DFT-r2SCAN predicts that the (010) surface of La2Rh2In (C2/c) has a work function φ of 3.1 eV.
r²SCAN, against HSE06's band edges gives substitutional cobalt on the germanium site (Co<sub>Ge</sub>) in BeZnGe<sub>2</sub>As<sub>4</sub> (I-42m) a position of the defect's donor level below E<sub>CBM</sub> of 0.30 eV, an acceptor level position above E<sub>v</sub> of 0.28 eV and a distance of the deepest charge transition level from the closer band edge of 0.18 eV.
DFT-r2SCAN gives hexagonal close-packed Tm(0001) surface a surface energy σ of 1.2 J/m^2.
r²SCAN+U gives the calcium tantalum molybdenum oxide Ca<sub>8</sub>TaMo<sub>15</sub>O<sub>32</sub> (C2) a calculated density of 5.76 g/cm^3 and an E<sub>compound</sub> − E<sub>competing</sub> phases of 77 meV per atom.
r²SCAN+U gives the (110) surface plane of zinc manganese tin oxide ZnMnSnO<sub>4</sub> (P4<sub>1</sub>22) an ionization potential of 5.5 eV.
DFT-r2SCAN predicts that the (010) surface of Zr3SnC (Cmcm) has a work function φ of 4.7 eV.
r²SCAN+rVV10 predicts that In<sub>2</sub>GeTe (I-42d) has a bulk modulus of 45 GPa.
r²SCAN+U predicts that the strontium magnesium nickel oxide SrMg<sub>7</sub>Ni<sub>16</sub>O<sub>32</sub> (I-42m) has a bulk modulus of 159 GPa.
DFT-r2SCAN predicts that the europium germanide Eu<sub>3</sub>Ge<sub>5</sub> (P-62m) has a ΔH<sub>f</sub> of -0.7 eV atom⁻¹.
r²SCAN+rVV10 gives the mercury cadmium ruthenium telluride Hg<sub>3</sub>Cd<sub>8</sub>RuTe<sub>12</sub> (P1) a largest local moment of 1.33 Bohr magnetons, a magnetisation μ<sub>0M</sub> of 0.03 T and an E(lowest non-FM order) − E(FM) of 10 meV per magnetic atom.
DFT-r2SCAN predicts that the (001) surface plane of lanthanum nickel oxide LaNiO<sub>2</sub> (P4/mmm) has a H adsorption energy (r2SCAN) of -0.16 eV, an energy of adsorption of CO (r²SCAN meta-GGA) of -1.03 eV and a difference in adsorption energy (H minus CO) at the r2SCAN level of 0.87 eV.
DFT-r2SCAN predicts that the iron cobalt germanide FeCo<sub>3</sub>Ge (Cmcm) has a modulus of rigidity of 97 GPa and a Young's modulus of elasticity of 249 GPa.
DFT-r2SCAN gives potassium at an interstitial site (K<sub>i</sub>) in orthorhombic Lu<sub>2</sub>Mo<sub>3</sub>O<sub>12</sub> (remark: may include the filling of a band) a K binding energy (one added atom) of 1.06 eV and an insertion voltage for a single K atom of 1.06 V.
DFT-r2SCAN gives the indium gallium oxide InGaO<sub>3</sub> (Ibca) a calculated density of 6.73 g/cm^3, an E<sub>compound</sub> − E<sub>competing</sub> phases of 66 meV per atom and an E<sub>coh</sub> of 4.66 eV atom⁻¹.
r²SCAN+rVV10 gives Sr<sub>2</sub>GaSbO<sub>6</sub> (C2/m) a volume per atom of 12 Å^3/atom.
DFT-r2SCAN gives the (001) surface plane of bismuth palladium oxide Bi<sub>2</sub>PdO<sub>4</sub> (P4/ncc) an ionization potential of 4.6 eV.
DFT-r2SCAN predicts that the (0001) surface of PrAgSn (P63mc) has a surface energy σ of 1.1 J/m^2.
QSGW gives LiBiS2 (R-3m) a calculated band gap of 2.3 eV.
r²SCAN+rVV10 gives chalcopyrite MgSiSb<sub>2</sub>(100) surface a surface energy σ of 0.7 J/m^2.
DFT-r2SCAN gives the lanthanum nickel ruthenium germanide LaNiRuGe<sub>2</sub> (I-4m2) a modulus of rigidity of 65 GPa and a Young's modulus of elasticity of 166 GPa.
r²SCAN+rVV10 predicts that HfZrCN (R3m) has a degree of elongation of the equilibrium particle shape of 1, an equilibrium morphology flatness of 1.002, a Wulff area fraction of the main facet family of 99 %, a weighted surface energy of the Wulff shape of 1.97 J/m^2, a 5 nm particle formation energy of -1.380 eV atom⁻¹ and a Wadell sphericity of the Wulff polyhedron of 0.81.
HSE06+D3 predicts that CdPSe2S (C2/m) has a calculated band gap of 2.4 eV.
r²SCAN+rVV10 gives the lithium niobium fluoride LiNbF<sub>6</sub> (R-3) a volume per atom of 12 Å^3/atom.
DFT-r2SCAN predicts that monoclinic AlNbO<sub>4</sub>(001) surface has a ΔE_H* (anion site) of 0.65 eV.
G0W0@r²SCAN (with r²SCAN's spin-orbit coupling added) predicts that SrSI (C2/m) has a calculated smallest direct gap from G0W0 with spin-orbit coupling of 4.75 eV and a calculated G0W0+SOC direct–fundamental gap difference of 0.03 eV.
DFT-r2SCAN gives the (210) surface plane of niobium manganese phosphide NbMnP (Pnma) a molecular NH<sub>3</sub> adsorption energy (DFT, r2SCAN) of -1.18 eV.
r²SCAN+rVV10 gives the (110) surface plane of yttrium magnesium oxide Y<sub>3</sub>MgO (Pm-3m) a surface energy σ of 1.4 J/m^2.
DFT-r2SCAN predicts that the sodium nickel germanide NaNi<sub>6</sub>Ge<sub>4</sub> (P-6m2) has a degree of current spin polarization (negative when minority-spin dominated) of 0.00 %, a minimum plasma energy ħω_p over all directions of 2.83 eV, a maximum plasma frequency over all directions of 3.99 eV, a resistivity scaling figure of merit ρ<sub>0</sub> × λ of 19.7 10⁻¹⁶ Ω m², a ρλ figure of merit along the optimum axis of 13.4 10⁻¹⁶ Ω m² and a resistivity times electron mean free path along the axis where the product is largest of 25.8 10⁻¹⁶ Ω m².
DFT-HSE06 predicts that CuGaSiSe<sub>4</sub> (I-4) has a calculated band gap of 2.6 eV.
DFT-r2SCAN gives the (110) surface plane of tantalum antimonide Ta<sub>3</sub>Sb (Pm-3n) a surface energy σ of 2.1 J/m^2.
DFT-r2SCAN predicts that ordered Hf<sub>0.8</sub>Zr<sub>0.2</sub>N (R-3m) has a modulus of rigidity of 161 GPa and a Young's modulus of elasticity of 402 GPa.
HSE06+D3 predicts that the potassium gallium telluride KGaTe<sub>2</sub> (I-42d) has a calculated band gap of 2.1 eV.